Crystal & Symmetry & Functional & E_form [eV atom⁻¹] \\
\hline
Hf₅TaFe₆ & Cmmm, no. 65 & r2SCAN & -0.12 \\
Th₄OsBi₃ & P2/c, no. 13 & r2SCAN+rVV10 & -0.69 \\
ordered GaTe₀.₂₅Se₀.₇₅ & P6₃mc, no. 186 & r2SCAN+D4 & -0.59 \\
Zr₂TaC₃ & C2/m, no. 12 & r2SCAN & -0.94 \\
TeSe2 & C2 & r2SCAN+rVV10 & -0.01 \\
Pd5Ag4 & I4/mmm & r2SCAN & -0.06 \\
OsP₄ & P2₁/c, no. 14 & r2SCAN & -0.45 \\
Al & - & r2SCAN & 0.00 \\
Rb3TbI6 & C2 & r2SCAN+rVV10 & -1.65 \\
Al₂GeSe & I4̄2d, no. 122 & r2SCAN+rVV10 & -0.42 \\
SrSm₂O₄ & Fd3̄m, no. 227 & r2SCAN & -3.48 \\
MnVO4 & Pnma & r2SCAN+U & -2.21 \\
Ti2V2Ni & I4/mmm & r2SCAN & -0.17 \\
CsCl-type GdAu & - & r2SCAN & -0.84 \\
CrTaO₄ & I4₁md, no. 109 & r2SCAN+rVV10 & -2.88 \\
Cs3Bi7Se12 & Cm & r2SCAN & -0.72 \\
Er₃AlC₃ & Pmma, no. 51 & r2SCAN+rVV10 & -0.56 \\
Mn₃Se₂S₄ & Pbca, no. 61 & r2SCAN & -0.67 \\
ordered Ga₀.₂₅Al₀.₇₅P & P4̄3m, no. 215 & r2SCAN & -0.69 \\
In₃Se₂ & R3̄m, no. 166 & r2SCAN+rVV10 & -0.39 \\
Sr₅Ge₂N₆ & C2/c, no. 15 & r2SCAN & -0.80 \\
Tl₃MnO₆ & R3̄, no. 148 & r2SCAN & -1.09 \\
InGeTe & R3̄m, no. 166 & HSEsol & -0.25 \\
Ti₁₀Si₃As₃ & P6̄2m, no. 189 & r2SCAN & -0.89 \\
monoclinic LaNbO₄ & - & r2SCAN & -3.42 \\
Sc₄Co₃Al₁₆ & P4/mmm, no. 123 & r2SCAN & -0.46 \\
ordered Hf₀.₅Ti₀.₅N & P6₃/mmc, no. 194 & r2SCAN & -1.88 \\
Sr3Ga2N4 & Pnna & r2SCAN & -0.79 \\
fcc Ti & - & r2SCAN & 0.09 \\
Cu2Nb4O11 & Cc & r2SCAN & -2.43 \\
Mn₂CrSbO₆ & R3, no. 146 & r2SCAN+U & -2.03 \\
NdZnAsO & P4/nmm, no. 129 & r2SCAN & -2.01 \\